Computed values

Calculations on the Σ3 (112)[1-10] symmetric tilt grain boundary in bcc Mo (pulled along its normal at 0 K with the lateral lattice held, 20-site bicrystal 2.7 Å across at its narrowest with boundaries 13 Å apart) with RPBE (remark: not checked against measurements; too small to tell from the scatter between runs) yield a change in the ideal tensile strength from the perfect crystal's (that being pulled the same way in its smallest cell) of -7.5 %.

With DFT-r2SCAN, we obtain for the Σ3 (111)[1-10] symmetric tilt grain boundary in fcc Ir (pulled along its normal at 0 K with the lateral lattice held, 12-site bicrystal 2.7 Å across at its narrowest with boundaries 13 Å apart) (remark: not checked against measurements) a change in the ideal tensile strength from the perfect crystal's (that being pulled the same way in its smallest cell) of -10.7 %.